First-principles data

With HSE06 hybrid DFT, we obtain for HfTi2N2 in Immm a density of states within about 0.2 eV of the Fermi level of 0.301 states/eV per atom.
Calculations on tetragonal CaRuCoAs2 in I-4m2 with HSE12s yield a density of states within about 0.2 eV of the Fermi level of 0.257 states/eV per atom.
Calculations on tetragonal W2MoGe3Si3 (110) in I4mm (t_film = 9.2 Å) with r2SCAN meta-GGA yield a density of states within about 0.2 eV of the Fermi level of 0.482 states/eV per atom.
With HSE06 hybrid DFT, we obtain for tetragonal Sr4Sb2N (100) in I4/mmm (t_film = 7.5 Å) a density of states within about 0.2 eV of the Fermi level of 0.575 states/eV per atom.
Calculations on tetragonal Sc2SbTe (110) in P4/mmm (t_film = 14.5 Å) with HSE06 hybrid DFT yield a density of states within about 0.2 eV of the Fermi level of 0.416 states/eV per atom.
Calculations on monoclinic Pt3Sn4 (110) in C2/m (t_film = 8.0 Å) with r2SCAN meta-GGA yield a density of states within about 0.2 eV of the Fermi level of 0.492 states/eV per atom.
Calculations on a (10-10)-oriented film of TiV2 (thickness t ≈ 13 Å) with r2SCAN meta-GGA yield a density of states within about 0.2 eV of the Fermi level of 1.674 states/eV per atom.
Calculations on the (11-20) surface of Nb2WCN2 in P-6m2 (8.8 Å film) with HSE06 hybrid DFT yield a density of states within about 0.2 eV of the Fermi level of 0.270 states/eV per atom.
Calculations on hexagonal MgNi6Ge6 (10-11) in P6/mmm (t_film = 3.8 Å) with HSE06 hybrid DFT yield a density of states within about 0.2 eV of the Fermi level of 0.385 states/eV per atom.
Calculations on wurtzite MnTe (11-20) (t_film = 6.6 Å) with DFT-LDA (remark: not the ground state) yield a density of states within about 0.2 eV of the Fermi level of 0.606 states/eV per atom, a spin polarisation near the Fermi level of -41.47 % and a largest spin moment on one atom of 4.198 μB.
With optB88-vdW, we obtain for tetragonal Sc4TiN5 (110) in I4/mmm (t_film = 4.4 Å) a density of states within about 0.2 eV of the Fermi level of 0.211 states/eV per atom.
Calculations on the (100) surface of TaNi4Ga in C2/m (6.4 Å film) with DFT (PBEsol) yield a density of states within about 0.2 eV of the Fermi level of 0.656 states/eV per atom.
With vdW-DF3-opt1, we obtain for tetragonal MgRh2Al in P4/mmm a density of states within about 0.2 eV of the Fermi level of 0.290 states/eV per atom and a mean Fermi velocity of 7.243 10⁵ m/s.
With DFT-LDA, we obtain for monoclinic Ca3Ga4Al2 (010) in C2/m (t_film = 6.6 Å) a density of states within about 0.2 eV of the Fermi level of 0.548 states/eV per atom.
With DFT-LDA, we obtain for tetragonal Sc2AlSi2 in P4/mbm a density of states within about 0.2 eV of the Fermi level of 0.330 states/eV per atom.
Calculations on a sheet of WSnS2Se2 in Cm (1 layer) with HISS yield a density of states within about 0.2 eV of the Fermi level of 0.232 states/eV per atom.